Formula	Symmetry	Method	Calculated energy gap [eV]
Sr4HfZrTi2O12	I4/mmm	vdW-DF-C09	2.32